DFT-r2SCAN gives Ca on Al's site next to a vacancy of O in alpha-Al2O3 (R-3c) (charge +1) (remark: such values missed their lab check, which had only other elements) a ΔEB(Al 2p) w.r.t. perfect bulk (initial-state approx., 1 atom, 2.5 Å from defect center) of 0.55 eV, a ΔEB(Al 2p) w.r.t. perfect bulk (initial-state approx., 1 atom, 2.6 Å from defect center) of 0.75 eV and a ΔEB(Al 2p) w.r.t. perfect bulk (initial-state approx., 1 atom, 2.7 Å from defect center) of 0.77 eV. DFT-r2SCAN gives Ge_Al–O_N in AlN (aluminum nitride) (charge state -2) (remark: such values missed their lab check, which had only other elements) an initial-state EB(defective) − EB(pristine) for Al 2p, averaged over 2 atoms 2.3 Å from the defect center of -0.36 eV, a ΔEB(Al 2p) w.r.t. perfect bulk (initial-state approx., 1 atom, 2.4 Å from defect center) of -0.48 eV, an initial-state EB(defective) − EB(pristine) for Al 2p, averaged over 2 atoms 3.8 Å from the defect center of -0.96 eV and an initial-state EB(defective) − EB(pristine) for Al 2p, averaged over 2 atoms 3.9 Å from the defect center of -1.02 eV.